LaCo₂B₂ (I4/mmm)
functional: r2SCAN
mean Bader basin volume (La): 20.4 Å³
mean Bader basin volume (Co): 11.4 Å³
mean Bader basin volume (B): 11.3 Å³

Co₂O(PO₄) (C2/c)
functional: r²SCAN+U
mean Bader basin volume (Co): 8.4 Å³
mean Bader basin volume (P): 2.8 Å³
mean Bader basin volume (O): 13.4 Å³

Fe₂NiPd₆ (Fmmm)
functional: r2SCAN
mean Bader basin volume (Fe): 10.2 Å³
mean Bader basin volume (Ni): 11.0 Å³
mean Bader basin volume (Pd): 15.7 Å³

ScCu6Zn6 (Immm)
functional: r2SCAN
mean Bader basin volume (Sc): 11.7 Å³
mean Bader basin volume (Cu): 13.2 Å³
mean Bader basin volume (Zn): 14.1 Å³

Rb₃CaHg₂Cl₉ (P3̄m1)
functional: r²SCAN+rVV10
mean Bader basin volume (Rb): 31.0 Å³
mean Bader basin volume (Ca): 12.4 Å³
mean Bader basin volume (Hg): 18.7 Å³
mean Bader basin volume (Cl): 33.0 Å³

Hf₃TaAl₈ (R3m)
functional: r2SCAN
mean Bader basin volume (Hf): 17.0 Å³
mean Bader basin volume (Ta): 21.3 Å³
mean Bader basin volume (Al): 16.0 Å³

Bi₁₀Te₃ (R3̄m)
functional: r²SCAN+rVV10
mean Bader basin volume (Bi): 34.3 Å³
mean Bader basin volume (Te): 38.8 Å³

MnCmO₄ (I4₁/amd)
functional: r²SCAN+U
mean Bader basin volume (Mn): 7.8 Å³
mean Bader basin volume (Cm): 16.1 Å³
mean Bader basin volume (O): 14.9 Å³

NiPd₂Al₃ (P4/mmm)
functional: r2SCAN
mean Bader basin volume (Ni): 18.1 Å³
mean Bader basin volume (Pd): 21.4 Å³
mean Bader basin volume (Al): 6.5 Å³

LaRu₃B₂ (P6/mmm)
functional: r2SCAN
mean Bader basin volume (La): 18.3 Å³
mean Bader basin volume (Ru): 15.6 Å³
mean Bader basin volume (B): 8.2 Å³

KPbMnCl₆ (C2/c)
functional: r²SCAN+U+rVV10
mean Bader basin volume (K): 21.5 Å³
mean Bader basin volume (Pb): 25.5 Å³
mean Bader basin volume (Mn): 9.6 Å³
mean Bader basin volume (Cl): 33.4 Å³

Ca5Zn3 (P4/mmm)
functional: r2SCAN
mean Bader basin volume (Ca): 18.9 Å³
mean Bader basin volume (Zn): 45.3 Å³